A F-on-S substitution in zinc monosulfide (ZnS) [P3m1, #156] (Wyckoff site 1a, x = 0, y = 0, z = 0.34) was studied in HSE, where its transition level above valence band (+1/-1) equals 2.62 eV and its transition level below conduction band (+1/-1) equals 0.77 eV.
A N-on-O substitution in tetragonal scheelite bismuth vanadium tetraoxide [I41/a, #88] was studied in HSE, where its transition level above valence band (+3/+2) equals 1.18 eV and its transition level below conduction band (+3/+2) equals 2.11 eV.
The (100) surface of Cs2KMoF6 [Fm-3m] (ending in half a plane of Cs over F) was studied in r2SCAN+U, where its moment within spheres of topmost atoms (Mo) equals 1.72 μB.
Within r²SCAN, a (0001)-oriented surface of ScFe6Sn6 [P6/mmm, #191] (top layer Sn, then 3 Fe) is found to have a work function of 4.69 eV.